r²SCAN+rVV10 run on C₁₂H₂₄Br₂FeN₂₄O₆ [P1̄, No. 2], 57Fe Mössbauer parameters finished: δIS (Fe, rel. to α-Fe) = 0.43 mm/s, ΔEQ(Fe) = 0.69 mm/s, Vzz at the Fe nucleus = 3.97 ×10²¹ V/m², Fe quadrupolar asymmetry parameter ηQ = 0.54
r²SCAN run on Y₂FeIr₄B₄ (yttrium iron iridium boride) [Fmmm, No. 69], 57Fe Mössbauer parameters finished: δIS (Fe, rel. to α-Fe) = 0.03 mm/s, ΔEQ(Fe) = -0.63 mm/s, Vzz at the Fe nucleus = -3.79 ×10²¹ V/m², Fe quadrupolar asymmetry parameter ηQ = 0.20
r²SCAN run on NaFeNbS3 [P21/m], 57Fe Mössbauer spectrum finished: δIS (Fe, rel. to α-Fe) = 0.45 mm/s, ΔEQ(Fe) = -0.38 mm/s, Vzz at the Fe nucleus = -2.29 ×10²¹ V/m², Fe quadrupolar asymmetry parameter ηQ = 0.10, integrated spin magnetisation in the sphere centred on the iron site = 2.70 μ_B